First-principles data

HSE06 predicts that CdSi7P2 (I-4m2, no. 119) has a theoretical smallest direct gap of 0.55 eV. r²SCAN+rVV10 gives AlHf3S6 (I41/amd, no. 141) an average interband ε2 from 800 to 2500 nm of 8.1, a mean absorption cross section per unit volume of a small sphere in water at wavelengths from 700 to 1350 nm of 9.7 μm² per μm³ and a mean absorption cross section per unit volume of a small sphere in water at wavelengths from 400 to 700 nm of 12.8 μm² per μm³. r²SCAN gives the (0001) surface of Cr3Tc2C4 (P63/mmc) (no spin) a vacuum work function of 4.33 eV. r²SCAN gives TaMo4N3 (P-6m2) a formation enthalpy of -0.58 eV/atom. r²SCAN gives KHg2 (Imma, no. 74) a bulk modulus of 16 GPa. r²SCAN+rVV10 predicts that LiZr4S7 (P-3m1, no. 164) has a volume of 20.1 Å³ per atom. strained cells' levels (r²SCAN, without spin-orbit coupling) predicts that AuIn5Te8 (P-42m, no. 111) (temperature: 600, bands: hse06, carriers: holes, doping: 19) has a valence-band deformation potential of 1.8 eV. r²SCAN gives Hf3Ti2TaN6 (P63/mmc, no. 194) a volume of 10.8 Å³ per atom. r²SCAN predicts that ErWB4 (Pbam, no. 55) has a mass density of 10.47 g/cm3, a ΔE vs. competing phases of -46 meV per atom and a density of states at the Fermi level of 0.04 per eV per atom. HSE06 gives ZrTi3O8 (P2/c) a theoretical energy band gap of 4.04 eV. r²SCAN+rVV10 gives Mg2Hg2Te3I2 (P-4m2) a shear modulus of elasticity of 9 GPa and a tensile modulus of 25 GPa. r²SCAN+rVV10 predicts that Cs2BiSb (P21/c, no. 14) (temperature: 300) has a r2SCAN BTE lattice thermal conductivity along c at 300 K of 0.27 W m-1 K-1. r²SCAN+U predicts that TlYNi2O7 (Imma) has a theoretical energy band gap of 0.96 eV. r²SCAN gives Bi4AsO4Te (Cmmm) a theoretical energy band gap of 0.00 eV. r²SCAN+rVV10 predicts that ZnIn2GeN4 (Pmn21) (temperature: 300, grain: 20) has a largest eigenvalue of κ_lat (r2SCAN, phonon BTE, T = 300 K) of 37.88 W m-1 K-1, an isotopically pure average lattice thermal conductivity at 300 K (r2SCAN, BTE) of 35.95 W m-1 K-1, a 4ph scattering rate Γ_4ph normalised by the total rate for heat-carrying modes at 300 K (BTE with r2SCAN force constants) of 3.9 %, a MFP below which phonons contribute 50% of κ_lat at 300 K (r²SCAN, BTE) of 254.8 nm, a κL along a at 300 K (BTE, r2SCAN) of 33.31 W m-1 K-1 and a κL along b at 300 K (r2SCAN, phonon BTE) of 33.08 W m-1 K-1. r²SCAN+rVV10 predicts that Zr2TiS3Cl3 (P2/c, no. 13) has a bulk modulus of 38 GPa. r²SCAN predicts that Na2SeS4 (Pnma, no. 62) has a formation enthalpy of -0.57 eV/atom. r²SCAN predicts that Tl2InSbSe4 (R-3m) has a net magnetic moment μ of 0.00 Bohr magnetons per atom. phonons alone in PBEsol, at 300 K gives Zr3BeB5 (P-62m) an electron MFP at 300 K of 19.9 nm. r²SCAN predicts that NaInO2 (R-3m) has a Fröhlich polaron coupling constant αe of conduction-band electrons of 1.41, a large electron polaron binding energy of 93.5 meV, an effective mass of the large electron polaron of 0.391 m0, a dimensionless Fröhlich parameter α (holes) of 4.84, a large hole polaron binding energy of 338.2 meV and an effective mass of the large hole polaron of 16.214 m0. r²SCAN+rVV10 predicts that NF3 (P213, no. 198) has a volume of 13.6 Å³ per atom. HSE06 predicts that SrLaBiTe (P4/mmm, no. 123) (temperature: 300) has a component of the lattice thermal conductivity tensor along c at 300 K (DFT-HSE06, BTE) of 7.52 W m-1 K-1. TASK gives CaGeAs2 (I-42d, no. 122) a theoretical smallest vertical gap minus fundamental gap at the TASK level of 0.88 eV. r²SCAN predicts that CoRuP2 (Pmn21, no. 31) has a bulk modulus of 209 GPa. r²SCAN+rVV10 predicts that a (001)-oriented surface of B4O5N3H7 (P21, no. 4) has an E_vac − E_VBM of 6.53 eV. r²SCAN+U gives FeVO4 (Cmcm) (remark: without LO-TO splitting) a maximum zone-center phonon frequency (no LO-TO splitting) of 927 cm-1. r²SCAN predicts that ScRh(BO3)2 (R-3, no. 148) (temperature: 300) has a largest eigenvalue of κ_lat (r2SCAN, phonon BTE, T = 300 K) of 29.08 W m-1 K-1, an isotopically pure average lattice thermal conductivity at 300 K (r2SCAN, BTE) of 26.27 W m-1 K-1, a 4ph scattering rate Γ_4ph normalised by the total rate for heat-carrying modes at 300 K (BTE with r2SCAN force constants) of 2.8 %, a MFP below which phonons contribute 50% of κ_lat at 300 K (r²SCAN, BTE) of 71.4 nm, a κL along a at 300 K (BTE, r2SCAN) of 29.08 W m-1 K-1 and a κL along b at 300 K (r2SCAN, phonon BTE) of 29.08 W m-1 K-1. Boltzmann equation in r²SCAN+rVV10 gives WBSe3 (P-3m1, no. 164) a relative coherence contribution to the lattice thermal conductivity at 300 K (BTE, r2SCAN) of 0.24 %, an anisotropy factor κ_lat(max)/κ_lat(min) at T = 300 K from the BTE with the r2SCAN meta-GGA of 98.20, a minimum principal component of κph(300 K) from the BTE at the r²SCAN level of 0.76 W m-1 K-1, an average phonon linewidth-to-frequency ratio at 300 K from the Boltzmann transport equation with r2SCAN of 0.20 % and a r²SCAN+rVV10 κl,avg at T = 300 K of 49.8 W m-1 K-1. Boltzmann equation in PET-OMat, on a structure that the potential relaxed and DFT didn't gives InGaVO4F (C2/m) (temperature: 300) a proportion of lattice thermal conductivity due to interband phonon tunnelling at 300 K (Boltzmann transport, machine-learned interatomic potential) of 3.46 %, a relative contribution of four-phonon processes to the scattering of heat-carrying modes at 300 K, from the Boltzmann transport equation with a machine-learned potential of 6.1 %, a MFP below which phonons contribute 50% of κ_lat at 300 K (ML potential, BTE) of 30.7 nm, a BTE-calculated a-axis lattice thermal conductivity κL at T = 300 K using a machine learning potential (MLP) of 4.68 W m-1 K-1, a BTE-calculated LTC along the b axis at 300 K using a machine-learning force field (MLFF) of 15.72 W m-1 K-1 and a c-axis phonon thermal conductivity κph at T = 300 K (Boltzmann transport equation, MLFF) of 3.26 W m-1 K-1. PBEsol predicts that CrTaN2 (P63/mmc) has a shear modulus of elasticity of 220 GPa and a tensile modulus of 535 GPa. r²SCAN+U gives CaFeF5 (C2/c, no. 15) (remark: without LO-TO splitting) a maximum zone-center phonon frequency (no LO-TO splitting) of 600 cm-1. r²SCAN gives Ta9Ir8AuGa2Ge7 (I-4m2, no. 119) a formation enthalpy of -0.63 eV/atom.